1. Y2GeO5 (space group C2/c), under biaxial strain of +2.4% in the (100) plane: PBEsol longest distance from Y to its first shell of neighbours 2.845 Å, strain normal to the (100) plane -1.597 %
2. LiAlSn2O6 (space group R3): HSE06@PBE theoretical band gap 4.21 eV
3. ordered W0.75Mo0.25 (space group P2/m): SCAN density of states within about 0.4 eV of the Fermi level 0.477 states/eV per atom
4. PbPdCo2O4 (space group P2/m), uniaxial strain ε = -0.75% along [010]: PET-OMat-S (machine-learned potential) energy relative to the unstrained cell 0.525 meV/atom, uniaxial stress, positive in tension -1.847 GPa
5. HfZrP2I2, sheet: HSE06@PBE (remark: doubtful) ionization energy 6.82 eV
6. B1 LiH: HSE06 (remark: doubtful: the k-points may have missed a band edge, or a crossing of bands) theoretical band gap 3.99 eV
7. PdAu3Cu (space group P3m1): r2SCAN density 13.90 g/cm³, mean distance to the nearest neighbour 2.618 Å, lattice constant a 4.414 Å, lattice constant c 5.387 Å, mean distance from the Cu site to its 8 nearest neighbours 2.843 Å
8. 1T-HfS2 (space group P-3m1): LDA lowest optical phonon at the zone centre (negative if imaginary) 154.0 cm⁻¹